Computed values

crystal, space group, system, method, remark, surface energy γ [J/m^2]
CaB6, Pm-3m, (110) surface, r2SCAN+rVV10, -, 2.50
Ga₉Ni₂Sc₃(011) surface, Immm, treated as non-magnetic, r2SCAN, -, 1.21
Th4Ge3Bi, Pmmm, (001) surface, r2SCAN+rVV10, -, 0.95
LaCaGe₃(111) surface, Fmmm, -, r2SCAN, -, 0.58
Cu₃OCl₂(011) surface, Imm2, -, r2SCAN, -, 0.24
Ti7F27, P1, (010) surface, r2SCAN+U+rVV10, may be polar, 0.30
Mn₃GeAs₂(101̄0) surface, P6₃/mmc, -, r2SCAN, -, 0.99
LaAsTe(112) surface, Pnma, -, r2SCAN+rVV10, -, 0.85
KCoO2, R-3m, "(10-17) surface, no spin", r2SCAN+U+rVV10, -, 1.03
Hg₂Cu₂MnTi₂(001) surface, I4/mmm, -, r2SCAN, -, 0.70
RhAlLa₂O₆(010) surface, P2₁/c, -, r2SCAN, -, 1.49
scheelite-type ZnSrF₄(101) surface, -, -, r2SCAN, -, 0.61